When a film of Fm-3m copper(111) on R-3m uranyl fluoride (0001) is calculated with r2SCAN+rVV10 with HSE06 band edges (remark: this method failed a lab check: a barrier's change between two metals on one substrate), the electron barrier is 0.856 eV and the hole barrier is 3.45 eV. We ran r2SCAN+rVV10 with HSE06 band edges on a film of Im-3m tantalum(100) on R-3c zinc carbonate (10-14) (remark: this method failed a lab check: a barrier's change between two metals on one substrate) and found that its electron barrier is 2.26 eV and its hole barrier is 3.58 eV.